{"formula": "amorphous Al2O3 on amorphous InGaZnO4", "case": "O atom (bonded to 2 Al at 1.72 Å with an angle of 133°; 2.8 Å from the defect's centre; 2.1 Å into the amorphous Al2O3 from the interface) at an O vacancy with added N (charge -1; 1.8 Å into the amorphous Al2O3 from the interface) in a stack", "xc": "r²SCAN ΔSCF on HSE06 geometries", "remark": "atoms' shifts narrowly missed their lab check; one small model of the interface", "O 1s BE shift (reference: mean peak position inside the amorphous Al2O3, defect absent) [eV]": -1.61}
{"formula": "alpha-quartz O2Si", "case": "boron on the silicon site next to an interstitial copper atom, charge 0, atom: O with 1 B at 1.52 Å, 1 Si at 1.62 Å and 1 Cu at 2.04 Å, 1.5 Å from the defect", "xc": "HSE06 ΔSCF on r²SCAN geometries", "remark": "such values missed their lab check", "O 1s core-level binding energy shift from the defect-free crystal [eV]": -0.62}
{"formula": "amorphous ZrO2 film on amorphous Al2O3", "case": "O atom (bonded to 3 Zr at 2.02 to 2.28 Å; 4.1 Å from the defect's centre; 5.0 Å into the amorphous ZrO2 from the other interface) at interstitial H (charge -1; 5.2 Å into the amorphous ZrO2 from the interface) in a stack", "xc": "r²SCAN ΔSCF on HSE06 geometries", "remark": "atoms' shifts narrowly missed their lab check; one small model of the interface; includes a wider rearrangement of the stack", "ΔBE (O 1s, same atom, with defect minus without) [eV]": -0.32}
{"formula": "amorphous HfO2 on amorphous InGa3Zn2O8", "case": "O atom (bonded to 1 H at 1.00 Å, 1 Ga at 1.88 Å and 1 In at 2.12 Å; bonded to the added H; 2.5 Å into the amorphous InGa3Zn2O8 from the interface) at a Ga vacancy with added 2 H (charge -1; 2.9 Å into the amorphous InGa3Zn2O8 from the interface) in a stack", "xc": "PBEsol ΔSCF on HSE06 geometries", "remark": "atoms' shifts narrowly missed their lab check; one small model of the interface; includes a wider rearrangement of the stack", "O 1s BE shift (reference: mean peak position inside the amorphous InGa3Zn2O8, defect absent) [eV]": 0.71, "O 1s binding energy shift due to initial-state effects, relative to the line averaged over the interior of the amorphous InGa3Zn2O8 before the defect is introduced [eV]": 0.15, "O 1s final-state shift, referenced to the mean peak position in the interior of the pristine amorphous InGa3Zn2O8 [eV]": 0.56}
{"formula": "hydroxylated hexagonal La2O3(0001) (10.0 OH/nm²)", "case": "O atom (bonded to H and C, and to La of the surface; donating an H bond to O) of intact adsorbed HCOOH, adsorbate coverage of 0.83 per nm²", "xc": "PBEsol ΔSCF on r²SCAN+rVV10 geometries", "remark": "its lab check passed, but had no case like this; one of several forms of this termination; the surface is metastable, as it has a lower form; the substrate's O line converged slowly; at best metastable, as a reacted form is lower; a bond of the surface opens; a little less sure, as it converged slowly", "O 1s core-level shift with respect to the substrate line [eV]": 3.63}
{"formula": "amorphous SiO2 between Ru(0001) electrodes with 1.1 more O per nm²", "case": "O atom (bonded to 1 Si at 1.60 Å and 1 Ti at 1.82 Å with an angle of 155°; bonded to the added Ti; 3.8 Å into the amorphous SiO2 from the electrode's outer plane) at Ti on Si's site (2.6 Å into the amorphous SiO2 from the electrode's outer plane) in a stack", "xc": "PBEsol ΔSCF on r²SCAN geometries", "remark": "atoms' shifts narrowly missed their lab check; one small model of the interface; the shift's zero is unsure by a few tenths of an eV", "ΔBE(O 1s) vs. the defect-free a-SiO2 average at 3–5.5 Å from the metal [eV]": -1.39, "initial-state contribution to the O 1s core-level shift relative to the average line 3 to 5.5 Å from the metal in defect-free amorphous SiO2 [eV]": -0.59, "screening part of the O 1s XPS chemical shift, measured from the mean line position 3–5.5 Å away from the metal in amorphous SiO2 with the defect absent [eV]": -0.80}
{"formula": "amorphous Al2O3 on amorphous In3GaZn2O8", "case": "O atom (bonded to 1 Al at 1.86 Å and 2 In at 2.02 to 2.15 Å; 4.6 Å from the defect's centre; 0.6 Å into the amorphous In3GaZn2O8 from the interface) at an O vacancy (charge 0; 1.2 Å into the amorphous Al2O3 from the interface) in a stack", "xc": "HSE06 ΔSCF", "remark": "atoms' shifts narrowly missed their lab check; one small model of the interface", "ΔBE (O 1s, same atom, with defect minus without) [eV]": -0.02}
{"formula": "amorphous indium gallium zinc oxide with an atomic ratio of In:Ga:Zn = 1:1:2", "case": "O atom (neighbours Ga at 1.85 Å (which has 4 O), Ga at 1.92 Å (4 O), In at 2.10 Å (6 O); 2.37 Å from the defect) at interstitial H (charge -1; as H on metal; nearest metals Ga at 1.7 Å, Zn at 1.8 Å, Zn at 2.3 Å, Ga at 2.4 Å and Ga at 3.5 Å)", "xc": "HSE06 ΔSCF on r²SCAN geometries", "remark": "not checked against measurements; a learned potential made the glass; usually not the lowest form at this charge; without the cell's charged background, about 0.2 eV higher per unit of positive charge", "O 1s BE shift vs. mean O BE of the defect-free film [eV]": -0.17}